At the CCSD(T)//ωB97X-D3(BJ) level, the gas-phase dissociative ionization e⁻ + Sn(nBu)Cl2 → Sn(nBu)Cl + Cl⁺ + 2 e⁻ (remark: not checked against measurements) shows a thermochemical threshold energy at 0 K of 15.39 eV. According to CCSD(T)//ωB97X-D3(BJ), the gas-phase dissociative electron attachment e⁻ + AsPhCl2 → AsPhCl⁻ + Cl (remark: not checked against measurements) has a thermochemical threshold energy at 0 K of 1.45 eV. At the ωB97M-V//ωB97X-D3(BJ) level, the gas-phase dissociative electron attachment e⁻ + Sn(hmds)(OH) → Sn(OH)⁻ + hmds (hmds: bis(trimethylsilyl)amido) (remark: not checked against measurements) shows a thermochemical threshold energy at 0 K of 2.73 eV. At the CCSD(T)//ωB97X-D3(BJ) level, electron attachment to an isolated InCl₂(NC₄H₈) molecule with dissociation into neutral InCl₂ and the NC₄H₈⁻ anion (ligand: pyrrolidino) (remark: not checked against measurements) shows a thermochemical threshold energy at 0 K of 1.84 eV. According to ωB97M-V//ωB97X-D3(BJ), the gas-phase dissociative ionization e⁻ + AsH2(hmds) → AsH(hmds)⁺ + H + 2 e⁻ (hmds: bis(trimethylsilyl)amido) (remark: not checked against measurements) has a thermochemical threshold energy at 0 K of 9.47 eV. At the r2SCAN-D4//ωB97X-D3(BJ) level, the gas-phase dissociative ionization e⁻ + Fe(dmbd)(CO)3 → Fe(dmbd)(CO)2⁺ + CO + 2 e⁻ (dmbd: 2,3-dimethylbutadiene) (remark: not checked against measurements; the double hybrid and the other functionals disagree; a ground state's spin is unsure) shows a thermochemical threshold energy at 0 K of 8.96 eV. At the CCSD(T)//ωB97X-D3(BJ) level, the gas-phase dissociative electron attachment e⁻ + Nb(NtBu)(OH) → Nb(OH)⁻ + NtBu (remark: not checked against measurements; a ground state's spin is unsure) shows a thermochemical threshold energy at 0 K of 4.77 eV. According to ωB97M-V//ωB97X-D3(BJ), the gas-phase dissociative electron attachment e⁻ + AsMe2(OSiMe3) → AsMe2⁻ + OSiMe3 (remark: not checked against measurements) has a thermochemical threshold energy at 0 K of 3.09 eV. According to B2GP-PLYP-D3(BJ)//ωB97X-D3(BJ), the gas-phase dissociative ionization e⁻ + Mg(NHMe)(NEtMe) → Mg(NEtMe)⁺ (rearranged) + NHMe + 2 e⁻ (remark: not checked against measurements) has a thermochemical threshold energy at 0 K of 9.80 eV. According to CCSD(T)//ωB97X-D3(BJ), the gas-phase ion-pair formation e⁻ + BCl2(OPh) → BCl2⁺ + OPh⁻ + e⁻ (remark: not checked against measurements) has a thermochemical threshold energy at 0 K of 10.07 eV. At the ωB97M-V//ωB97X-D3(BJ) level, the gas-phase dissociative ionization e⁻ + W(CO)4(NMe3) → W(CO)4 + NMe3⁺ + 2 e⁻ (remark: not checked against measurements) shows a thermochemical threshold energy at 0 K of 9.45 eV. At the ωB97M-V//ωB97X-D3(BJ) level, the gas-phase ion-pair formation e⁻ + RhCp(CO)(thf) → Rh(CO)(thf)⁺ + Cp⁻ + e⁻ (thf: tetrahydrofuran) (remark: not checked against measurements; a ground state's spin is unsure) shows a thermochemical threshold energy at 0 K of 7.62 eV.